Compound; Space group; System; Functional; Surface energy [J m⁻²]
InSn2 intermetallic; I4/mmm; (001) facet, 7.4 Å thick film; MACE-MPA-0 (machine-learned potential); 0.42